optB88-vdW predicts that hafnium(IV) sulfide in P-3m1 (1T, tension along [2-1-10], other stresses relaxed) (remark: past the first instability in r2SCAN+rVV10) has a tensile Cauchy stress σ at a strain of 25% of 18.4 GPa and a tensile Cauchy stress σ at a strain of 25.6% of 18.2 GPa.
r²SCAN gives gallium(III) antimonide in F-43m (strained along the (111) plane normal, no lateral cell relaxation) a tensile Cauchy stress σ at a strain of 1.2% of 1.28 GPa, a tensile Cauchy stress σ at a strain of 3% of 3.09 GPa, a tensile Cauchy stress σ at a strain of 6% of 5.68 GPa, a tensile Cauchy stress σ at a strain of 9% of 7.70 GPa, a tensile Cauchy stress σ at a strain of 12% of 9.04 GPa and a tensile Cauchy stress σ at a strain of 15% of 9.64 GPa.